BEEF-vdW gives Ca4BiTe2Br (I4/mmm, #139) (remark: doubtful) a mh* (harmonic average over directions) of 0.489 mₑ. r2SCAN meta-GGA predicts that BaRhSbO6 (P312, #149) (remark: doubtful: the gap is so narrow that the bands may be inverted) has a mh* (harmonic average over directions) of 1.788 mₑ. DFT (PBEsol) gives Cd4PbS3Te2 (R3m, #160) (remark: doubtful: the gap is so narrow that the bands may be inverted) a mh* (harmonic average over directions) of 0.223 mₑ. r2SCAN meta-GGA predicts that Li6PO5I (F-43m, #216) (remark: doubtful) has a mh* (harmonic average over directions) of 3.648 mₑ.